{"formula": "ZnSe2O5", "sg": "Pbcn", "case": "at 600 K", "xc": "r²SCAN", "intragranular κ_lat along the a axis (grain size 100 nm) [W/(m·K)]": 1.3, "b-axis lattice thermal conductivity of a single 100 nm grain [W/(m·K)]": 1.1, "lattice thermal conductivity along the c axis within a single 100 nm grain [W/(m·K)]": 1.2}